Q: What does r2SCAN+U give for CuNiF4 (Pc)?
A: The ΔHf is -2.05 eV/atom.